Simulation summary

[r2SCAN on r2SCAN+rVV10 geometries] pristine monoclinic HfO2(001), C atom (bonded to 2 H, C and Ga, and to Hf of the surface) of intact adsorbed GaEt3, areal coverage of 0.95 per square nanometer (remark: the surface is metastable, as it has a lower form): Bader charge of C (ground state) = -0.51 e, Bader charge of C (with the core hole, counting its charge) = -1.25 e, adsorbate's gain of Bader electrons with the core hole (which overstates the charge transfer) = 0.22